Within r²SCAN+rVV10, Mg3PN in R-3c is found to have a formation enthalpy of -0.93 eV/atom.